According to optB86b-vdW, Fe5NiGa2 in I4/mmm has a net magnetic moment μ of 1.48 μB/atom.